With r2SCAN+rVV10, we obtain for MoF6/hydroxylated anatase TiO2(001), terminal OH density 4.7 nm⁻² (coverage 0.78 per nm², intact) (remark: the real surface's reconstruction is left out; at best metastable, as a reacted form is lower in r2SCAN+rVV10) a surface deformation energy of 2.07 eV, a ΔE_def of the adsorbate of 2.79 eV, an adsorbate-slab interaction energy, excluding deformation energies of -6.18 eV and a nonlocal correlation contribution to the adsorption energy (dispersion) of -0.47 eV.